DFT results

According to PBEsol on rescaled r²SCAN geometries, F trapped at a vacancy of N in TaN in P-6m2 (remark: not checked against measurements) has a log10 of the vacancies per host atom needed to trap half of the F (100 °C) of -46.0, a log10 of the vacancies per host atom needed to trap half of the F (400 °C) of -25.9 and a log10 of the vacancies per host atom needed to trap half of the F (800 °C) of -16.7.